Computed values

| Compound | Symmetry | Case | Theory | Remark | Result |
|---|---|---|---|---|---|
| trigonal Zr3SSe5 | P3m1, #156 | +1% biaxial strain in the (0001) plane | r2SCAN+D3(BJ) | without LO-TO splitting | highest Γ-point phonon frequency 308 cm^-1 |
| trigonal Zn4CdTe5 | P3m1, #156 | - | r2SCAN+rVV10 | - | calculated minimum direct band gap 1.422 eV |